compound  space group  theory  result
La2RuIrB2N2  No. 115  r2SCAN meta-GGA  interband ε2 (3 eV) 10; interband ε2 (5 eV) 6.5
Ba5B4O10F2  C2/c  r2SCAN meta-GGA  mean electron effective mass 1.10 m_e
Li4FeRuO6  No. 5  r2SCAN+U  mean Bader basin volume (Li) 2.9 Å³; mean Bader basin volume (Fe) 7.3 Å³; mean Bader basin volume (Ru) 9.6 Å³; mean Bader basin volume (O) 13.1 Å³
Ti2WSi2  No. 127  r2SCAN meta-GGA  field gradient Vzz (Ti) -1.73 ×10²¹ V/m²; field gradient's asymmetry (Ti) 0.31; quadrupole coupling size (Ti) 10.4 MHz; highest NQR line (Ti) 2.20 MHz; field gradient Vzz (W) 9.98 ×10²¹ V/m²; field gradient's asymmetry (W) 0.00